Compound  Symmetry  Case  Functional  Remark  Energy of substitution [eV]
Ti3TaAl2N2  P3m1  O substituting for N (next to 3 Ta and 3 Ti), 1 in 8  PBEsol  -  -0.52
NbMoS3Se  P1  I substituting for Se, 1 in 6  r2SCAN+D3(BJ)  -  0.01
MnFeSi2  P4/mmm  Ru substituting for Fe, 1 in 8  r2SCAN+rVV10  -  -0.44
zinc silicate-II  -  Fe-for-Zn substitution (Fe_Zn), 1/12 substitution  r²SCAN  -  0.97
Mg2TaPd9  P4/mmm  In substituting for Mg, 1 in 8  rev-vdW-DF2  doubtful: it includes the strain energy of another functional's geometry  -0.06
AlGa₇Te₂Se₆  P3m1  In-for-Ga substitution (In_Ga) (site 3 of 7), 1/28 substitution  HSE06+D3(BJ)  -  0.22
BaCuBi  P-6m2  Cd substituting for Cu, 1 in 8  mBEEF  doubtful: it includes the strain energy of another functional's geometry  0.17
FeMnBr₄  R3̄m  Se-for-Br substitution (Se_Br) (next to 3 Mn), 1/16 substitution  r²SCAN  doubtful: it includes the strain energy of another functional's geometry  1.39
GaCu₃Sc₂  R3̄m  Cd-for-Ga substitution (Cd_Ga), 1/4 substitution  HSE06  -  1.21
Co₃V  Pm3̄m  Ga-for-Co substitution (Ga_Co), 1/24 substitution  HSE06  -  -0.94
PdPt₅Se₁₂  C2/m  As-for-Se substitution (As_Se) (site 4 of 4), 1/24 substitution  vdW-DF  doubtful: it includes the strain energy of another functional's geometry  0.54
CsHS (cesium hydrosulfide)  I4/m  Sb-for-S substitution (Sb_S), 1/8 substitution  r²SCAN  -  3.05
Mg2Mo3O8  P63mc  Ag substituting for Mo, 1 in 6  r²SCAN  doubtful: this method may have relaxed the cell to another structure than the given one  5.32
Nb₈AsP₇  Amm2  Pb-for-P substitution (Pb_P) (site 4 of 5), 1/14 substitution  r²SCAN  -  4.44
Al₂Cu₂PdFeHf₂  Pmm2  Ni-for-Pd substitution (Ni_Pd), 1/4 substitution  r²SCAN  -  0.43
Ba2SnTiO6  Fm-3m  Ga substituting for Ti, 1 in 4  HSE06  doubtful: it includes the strain energy of another functional's geometry  7.23
Hg6SSe5  P1  P substituting for Se (site 5 of 5), 1 in 10  BEEF-vdW  doubtful: it includes the strain energy of another functional's geometry  1.36
Au₂YSi₂  I4/mmm  As-for-Si substitution (As_Si), 1/10 substitution  LAK  doubtful: it includes the strain energy of another functional's geometry  0.25
T′-La2CuO4  I4/mmm  Se substituting for Cu, 1 in 5  r²SCAN  -  0.74
K₂NbCl₆ (potassium hexachloroniobate(IV))  P4/mnc  I-for-Cl substitution (I_Cl) (1-fold site), 1/24 substitution  r²SCAN  -  1.11
La2PtCu3Al4  P-4m2  Si substituting for Al (site 2 of 3), 1 in 16  PBEsol  -  -0.38
Zn2SeTe  P3m1  Cl substituting for Te (site 3 of 4), 1 in 12  r2SCAN+rVV10  doubtful  0.63
γ-titanium aluminide  -  Y-for-Ti substitution (Y_Ti), 1/16 substitution  r²SCAN  -  1.09
Sn₂Ge₉Si  P3m1  Sb-for-Sn substitution (Sb_Sn) (site 1 of 2), 1/8 substitution  MACE-MPA-0 (machine-learned potential)  -  0.27
InZrTe  P4/nmm  I-for-Te substitution (I_Te), 1/8 substitution  SCAN+rVV10  doubtful: it includes the strain energy of another functional's geometry  0.25
MnCa₃N₃  Cmcm  O-for-N substitution (O_N) (5-fold site), 1/12 substitution  r²SCAN  -  -3.01
A15 trimolybdenum silicide  Pm3̄n  Sr-for-Mo substitution (Sr_Mo), 1/24 substitution  PET-OMat-S (machine-learned potential)  -  5.34
NbHf₂CN₂  I4mm  Zr-for-Hf substitution (Zr_Hf) (next to 4 C and 2 N), 1/10 substitution  HSE06  doubtful: it includes the strain energy of another functional's geometry  -0.01
Ga₃Cu₈Ca₃  P1̄  Hf-for-Ca substitution (Hf_Ca) (15-fold site), 1/6 substitution  MACE-MPA-0 (machine-learned potential)  -  0.03
A15 Nb3Ir  -  Bi on the Ir site, 1 in 8  r²SCAN  -  2.72
Ruddlesden-Popper Ni₂K₃F₇  -  Se-for-F substitution (Se_F) (site 3 of 3), 1/14 substitution  r2SCAN+rVV10  not the ground state  6.31
NiLaSb  P6₃/mmc  Si-for-Sb substitution (Si_Sb), 1/8 substitution  PBEsol  -  0.48